First-principles data

PBEsol on HSE06 geometries predicts that a Sn–Ca defect pair (Sn_{Hf}–Ca_{Hf}) in monoclinic HfO₂ (space group P2₁/c) (charge -1, spin 1/2, about C1 symmetry, nucleus: Hf with 7 O at 1.98 to 2.32 Å, 2.09 Å from the atom with the most spin) (remark: this charge is never the stable one; the isotropic part lacks core polarization) has an isotropic component of the ¹⁷⁷Hf hyperfine tensor of -15.5 MHz and an axial part (A∥ − A_iso)/2 of the ¹⁷⁷Hf hyperfine tensor of 1.17 MHz.